* BaPtO3 (space group Pnma): DFT-r2SCAN ΔH_f -1.74 eV atom⁻¹